Computed values

TaNiSi in F-43m / WC / frequency of the lowest Γ-point optical mode (negative values denote imaginary frequencies) 237.1 cm-1
CaBiF5 in C2/c / PET-MAD-S 1.6+D3(BJ) (machine-learned potential) / enthalpy of formation -3.3 eV per atom
B2 CoFe, under biaxial strain of +2.4% in the (110) plane / r²SCAN-L / mean density of states in a window of roughly ±0.2 eV centred on EF 0.644 states/eV per atom / mean Fermi speed 4.254 10⁵ m/s / near-EF spin polarization -55.64 % / largest atomic spin magnetic moment 2.892 μB / strain energy Es 12.28 meV atom⁻¹ / average of the two in-plane principal stresses (tension taken as positive) 7.963 GPa [experimental value: unstrained CoFe (Pm-3m): ordered moment 2.8 μB (for Fe, ordered alloy, approximate, neutron diffraction and magnetization)]
Sr2Ge4Te5S in C2/m / DFT-LDA / enthalpy of formation -0.6 eV per atom
ZrAl2Si in I4/mmm / PET-OMAD-S (machine-learned potential) / C44 67.29 GPa / Poisson's ratio (Voigt–Reuss–Hill average) 0.214 / longitudinal sound velocity vl (polycrystalline) 6.923 km/s / transverse wave speed cT in a polycrystalline solid 4.177 km/s / Debye temperature (elastic) 540.5 K
TiSi3C4 in Amm2, +2.25% [010] uniaxial strain / PBEsol on HSE06 bands with spin–orbit coupling / 300 K electron mobility averaged over x, y and z 595.3 cm²/(V s) / μn (∥ stress, 300 K) 430.4 cm²/(V s) / μn (⊥ stress, avg., 300 K) 677.8 cm²/(V s)
B2 RuSi / HSE / volume 12 Å^3/atom
Pb4Cd2Se5Te in P-3m1 / GGA-PBEsol / volume 27 Å^3/atom
MgZn3Zr4Rh4 in I4mm, -0.8% [001] uniaxial strain / optB88-vdW / mean density of states in a window of roughly ±0.4 eV centred on EF 0.621 states/eV per atom
AuAs in I4/mmm, in the unit cell of AuSb / LAK / theoretical band gap 0.0 eV
In4GaAl3Sb8 in P-4m2 / SCAN (remark: doubtful: it includes the strain energy of another functional's geometry) / enthalpy of formation -0.2 eV per atom
Al2In2PAsSb2 in Fmm2, +2% [100] uniaxial strain, lateral dimensions fixed / r²SCAN (remark: without LO-TO splitting) / highest Γ-point phonon frequency 344 cm-1